Calculated properties

We ran RPBE//r2SCAN+rVV10 on the reaction SiH3CH3(g) + H* → SiH2CH3* + H2(g) (exchange with a surface group; the molecule's Si atom gives one of its own H atoms to the leaving group, and takes the surface's) at a surface Si atom on H-covered Si(110) (1.25 nm² cell) (remark: not checked against measurements; a lower path may exist) and found that its activation barrier (from the adsorbed state) is 2.46 eV, its transition-state energy (relative to the separated reactants) is 2.56 eV, its reverse barrier (from the adsorbed products) is 2.21 eV and its overall barrier (largest rise from any state to a later one, desorption included) is 2.56 eV.
When the reaction N-H* + SiH3Cl → N-SiH2Cl* + H2 on amorphous Si3N4 with surface densities of 4.3 NH2 and 4.3 NH per nm² (1.16 nm² supercell) is calculated with HSE06-D3(BJ)//r2SCAN+rVV10 (remark: r2SCAN+rVV10 missed its lab check on barriers; its edge-sharing tetrahedra may be unusually reactive; one patch of a glass that a learned potential made; other bonds change too; the slab has a lower form), the activation barrier (from the adsorbed state) is 1.60 eV and the transition-state energy (relative to the separated reactants) is 0.56 eV.
We ran HSE06-D3(BJ)//r2SCAN+rVV10 on the etch step *MgF + HF(g) → *MgF-F + H (on 1 O) (HF splitting its H-F bond; once the site has reacted with 1 HF) on bare (100) surface of MgO (1.41 nm² surface cell) (remark: not checked against measurements; a lower path may exist; the saddle may be that of another motion) and found that its activation barrier (from the adsorbed state) is 0.53 eV and its transition-state energy (relative to the separated reactants) is -0.62 eV.
We ran r2SCAN+rVV10 on the reaction SiH(NMe2)3 → SiH(NMe2)2* + NMe2* (SiH(NMe2)3 = tris(dimethylamino)silane) on clean Cu(111) surface (0.88 nm² supercell) (remark: this method missed its lab check on barriers) and found that its activation barrier (from the adsorbed state) is 1.07 eV and its transition-state energy (relative to the separated reactants) is -0.08 eV.
When the reaction SiH3Cl(g) → SiH2Cl* + H* (dissociative adsorption) at two bonded surface atoms (bare Ge and bare Ge) on otherwise H-passivated Ge(110) surface (1.36 nm² surface cell) is calculated with HSE06-D3(BJ)//r2SCAN+rVV10 with a ωB97M-V cluster correction (remark: r2SCAN+rVV10 missed its lab check on barriers), the activation barrier (from the adsorbed state) is 0.76 eV, the transition-state energy (relative to the separated reactants) is 0.34 eV, the reverse barrier is 2.12 eV and the overall barrier (largest rise from any state to a later one) is 0.76 eV.
We ran RPBE//r2SCAN+rVV10 on the ligand transfer O* + SO2Cl2 → O-SO2Cl* + Cl*, which hands Cl to a top Zn atom (originally bonded to 3 O) on wurtzite-type ZnO(10-10), clean surface (1.34 nm² surface cell) (remark: not checked against measurements) and found that its activation barrier (from the adsorbed state) is 0.58 eV, its transition-state energy (relative to the separated reactants) is 0.75 eV, its reverse barrier is 2.51 eV and its overall barrier (largest rise from any state to a later one) is 0.75 eV.
When the reaction MoOF3* + H2 → MoHF3(OH)* on CH3-terminated a-SiO2 (a proxy for SiOCH, with Si-CH3 and OH coverages of 2.8 and 1.4 nm⁻², respectively) holding the species formed in O-H* + MoOF4 → O-MoOF3* + HF (1.45 nm² supercell) is calculated with HSE06-D3(BJ)//r2SCAN+rVV10 (remark: not checked against measurements; one patch of a glass that a learned potential made; the adsorbed and transition states count from slightly different forms of the surface; the reference surface relaxed to a lower form; the slab may have a lower form), the activation barrier (from the adsorbed state) is 2.25 eV.
When the reaction O-H* + TiCl4 → O-TiCl3* + HCl (first ligand exchange) on hydroxylated α-Al2O3(0001), with 15.3 bridging OH per nm² (1.37 nm² cell) is calculated with RPBE//r2SCAN+rVV10 (remark: r2SCAN+rVV10 missed its lab check on barriers), the activation barrier (from an intermediate) is 0.42 eV, the transition-state energy (relative to the separated reactants) is 0.59 eV, the reverse barrier (from an intermediate) is 0.60 eV and the overall barrier (largest rise from any state to a later one, desorption included) is 0.59 eV.
We ran r2SCAN+rVV10 on the etch step (*Ge)2(*SiH)Ge(OH) + H2O(g) + H2O(g) → (*Ge)2Ge(OH)2 + *SiH2 + H2O(g) (H2O breaking the Ge-Si dimer bond, with a second H2O as the proton's relay) on Si0.5Ge0.5(100)-(2×1), with one H on each dimer atom (1.22 nm² surface cell) (remark: this method missed its lab check on barriers; a higher saddle may lie on the way; a lower path may exist; one random arrangement of the alloy; the saddle covers only part of the step) and found that its activation barrier (from the adsorbed state) is 1.42 eV, its transition-state energy (relative to the separated reactants) is 0.51 eV and its reverse barrier (from the adsorbed products) is 1.18 eV.
We ran RPBE//r2SCAN+rVV10 on the reaction RuO4 → RuO3* + O* (dissociative adsorption) on bare Al(111) (1.10 nm² cell) (remark: r2SCAN+rVV10 missed its lab check on barriers; a higher saddle may lie on the way; a lower path may exist; other bonds change too; the saddle covers only a later part of the step) and found that its activation barrier (from the start of the path) is 0.84 eV, its transition-state energy (relative to the separated reactants) is -6.54 eV and its reverse barrier is 1.50 eV.
When the reaction RuO4 → RuO4* (between the inhibitors) at a full inhibitor layer of butanethiol (bound by BuSH → C4H9S* + ½ H2; 5.7 per nm²) on clean Ru(0001) surface (1.57 nm² supercell) is calculated with rev-vdW-DF2//r2SCAN+rVV10 (remark: not checked against measurements; the adsorbed precursor is ionized, so this holds only at about one per cell; the inhibitors move aside, over an unknown barrier; the top may be a constrained point on the way into the layer), the activation barrier (from the adsorbed state) is 1.51 eV.
When the reaction SiH2Cl2(g) → SiH2Cl* + Cl* (dissociative adsorption) at the two atoms of one dimer (bare Si and bare Si) on Si(001)-(2×1) with H on the surrounding sites and one As atom in the nearest non-bonded equivalent top-layer site (As without H, 2.36 nm² supercell) is calculated with HSE06-D3(BJ)//r2SCAN+rVV10 (remark: r2SCAN+rVV10 missed its lab check on barriers), the activation barrier (from the adsorbed state) is 0.02 eV, the transition-state energy (relative to the separated reactants) is -0.54 eV, the reverse barrier is 2.06 eV and the overall barrier (largest rise from any state to a later one) is 0.02 eV.
We ran ωB97M-V//r2SCAN+rVV10 on the reaction Mg(C5H5)2(g) + H* → MgC5H5* + C5H6(g) (exchange with a surface group; the molecule's C atom bonds to the surface group's H atom, and the rest of the molecule stays on the surface) at a surface P atom on H-covered GaP(001)-2×2 (one hydrogen bonded to each dimer, in-plane cell area 1.18 nm²) (remark: not checked against measurements) and found that its activation barrier (from the adsorbed state) is 1.43 eV, its transition-state energy (relative to the separated reactants) is 0.57 eV, its reverse barrier (from the adsorbed products) is 0.89 eV and its overall barrier (largest rise from any state to a later one, desorption included) is 1.43 eV.
We ran rev-vdW-DF2//r2SCAN+rVV10 on the reaction N-H* + RuO4 → N-RuO3(OH)* on NH2/NH3-terminated AlN(0001), with NH2 on 3/4 and NH3 on 1/4 of the topmost Al atoms (1.00 nm² supercell) (remark: r2SCAN+rVV10 missed its lab check on barriers; the polar slab has an unscreened field) and found that its activation barrier (from the adsorbed state) is 2.09 eV and its transition-state energy (relative to the separated reactants) is 1.70 eV.
We ran PBE0-D3(BJ) on r2SCAN+rVV10 geometries on the reaction Ta-O + NH3 → Ta-NH2 + H-O of one molecule with one Ta-O bond in amorphous Ta2O5 (at the bond with the lowest transition state found) (remark: barely checked against measurements; a learned potential made the glass; probably about 0.2 eV too low, to judge by coupled cluster on molecules; the search is unsure in glasses with a metal; the attacked bond doesn't fully break; a higher saddle may lie on the way) and found that its activation barrier (from the molecule's lowest state beside the bond) is 0.82 eV.
When the reaction O-H* + butanal → O-(butanal·H)* on a-HfO2 with an OH site density of 6.7 sites/nm² (1.19 nm² supercell) is calculated with HSE06-D3(BJ)//r2SCAN+rVV10 (remark: r2SCAN+rVV10 missed its lab check on barriers; one patch of a glass that a learned potential made; other bonds change too), the activation barrier (from the adsorbed state) is 0.68 eV and the transition-state energy (relative to the separated reactants) is -0.55 eV.